We ran r2SCAN+rVV10 on rescaled rev-vdW-DF2 geometries on Si-terminated hexagonal MoSi2(10-11) with one Mo atom 1.2 Å below the surface replaced by Sn (relaxed Sn position: off-site) (remark: the same calculation in rev-vdW-DF2 missed its lab check on pure metals) and found that its energy to substitute tin for molybdenum, with solid α-tin and solid molybdenum as reservoirs is 1.90 eV and its energy of segregation from the corresponding site 4.6 Å deep to this site (negative if favorable) is -3.71 eV.
We ran BEEF-vdW on rescaled rev-vdW-DF2 geometries on Zn in place of one Si atom in the top plane of the Si-terminated C49-TiSi2(021) surface (axes a < c < b) (remark: the same calculation in rev-vdW-DF2 missed its lab check on pure metals; the real surface would probably be partly covered by its own adatoms; metastable, as the impurity lies lower away from the site) and found that its substitutional energy of Zn at the Si site (μ_Zn and μ_Si from the pure solids) is 0.19 eV and its energy of segregation from the corresponding site 5.4 Å deep to this site (negative if favorable) is -0.45 eV.